Computed values

NiAl(110) (clean surface), S atom (bonded to 2 C, and to Ni of the surface) of intact adsorbed thiophene, coverage 1.08 per nm² / r²SCAN+rVV10 / internuclear distance of the sulfur-carbon bond 1.83 Å / sulfur–nickel bond distance to the surface 2.20 Å / height h above the top non-H atom of the adsorbate-free slab 2.0 Å